Computed values

TiSnO4 (titanium tin oxide) (Cmmm, No. 65)
functional: AM05
lowest optical phonon at the zone centre (negative if imaginary): -130.3 cm⁻¹

ScAl2N3 (P3m1), +2% biaxial strain in the (0001) plane
functional: DFT (PBEsol)
energy relative to the unstrained cell: 10.32 meV/atom
mean in-plane stress, positive in tension: 6.991 GPa

thiospinel CoNi2S4, +1.2% (001) biaxial strain
functional: DFT (r2SCAN)
density of states within about 0.4 eV of the Fermi level: 0.501 states/eV per atom
energy relative to the unstrained cell: 3.222 meV/atom
mean in-plane stress, positive in tension: 2.876 GPa

Mo2S3Te5W2 (Pm, No. 6), +0.75% uniaxial deformation along [100]
functional: DFT-LDA
theoretical band gap: 0.61 eV